{"formula": "CrSnAsO₆", "sg": "P4₂nm", "xc": "r2SCAN+U", "shear modulus G [GPa]": 120, "Young's modulus [GPa]": 306}
{"formula": "Nd₃CuGeS₇", "sg": "P6₃", "xc": "r²SCAN", "ΔE_f [eV/atom]": -1.7}
{"formula": "ZnGeAsP", "sg": "I2₁2₁2₁", "xc": "HSE06", "calculated energy band gap [eV]": 1.7}
{"formula": "Hf₆C₅", "sg": "C2/m", "xc": "r²SCAN", "average volume per atom [Å³/atom]": 14}
{"formula": "grossular (Ca₃Al₂Si₃O₁₂)", "xc": "r2SCAN+rVV10", "net spin moment [μ_B/atom]": 0.0}
{"formula": "rutile GeO₂", "sg": "P4₂/mnm", "xc": "a photodiode's simulation (drift-diffusion, with HSE06's gap and carriers and r2SCAN+rVV10's spectrum)", "remark": "for evenly absorbed light, since the calculation absorbs none", "photodetector bandwidth [GHz]": 6.28, "saturation current density J_sat [A/cm²]": 1693.2}
{"formula": "K₄ZnAs₂", "sg": "R3̄m", "xc": "HSE06+D3", "ΔE_f [eV/atom]": -0.5}
{"formula": "LaCoN3", "sg": "C2/m", "case": "temperature: 900, carriers: electrons, doping: 19", "xc": "r²SCAN", "μ_e (AMSET, 900 K, second-best axis) [cm2/V·s]": 1, "relative contribution of polar optical phonons to electron scattering in the pure crystal at 900 K [%]": 95, "intrinsic electron–polar-phonon scattering rate at 900 K [per ps]": 429.9, "AMSET carrier mobility at an n-type doping level of 10¹⁹ cm⁻³ and T = 900 K [cm2/V·s]": 1, "n-type electrical conductivity from AMSET at a carrier density of 10¹⁹ cm⁻³ and T = 900 K [S/cm]": 2, "(S²σ)_max along the best-performing axis (n-type, T = 900 K, AMSET) [μW/(cm K²)]": 9.0}
{"formula": "Nb₃As", "sg": "Pm3̄n", "xc": "phonons alone in r2SCAN, at 300 K", "r2SCAN electron mean free path at 300 K, including any spin-orbit correction [nm]": 4.8, "phonon contribution to the electrical resistivity at 300 K [micro-ohm cm]": 68.57}
{"formula": "ordered Mg₀.₂Cd₀.₈Se", "sg": "I4̄", "xc": "a symmetry test for polarity (on r2SCAN+rVV10's structure)", "intrinsic coercive field [MV/cm]": 0}
{"formula": "Ba₂MnSe₃", "sg": "Pnma", "xc": "HSE06", "calculated direct band gap [eV]": 2.53, "calculated band gap including spin-orbit coupling [eV]": 2.49}
{"formula": "Zn₃InAlO₆", "sg": "R3m", "xc": "r²SCAN", "electronic dielectric permittivity ε_el (r2SCAN meta-GGA)": 3.86}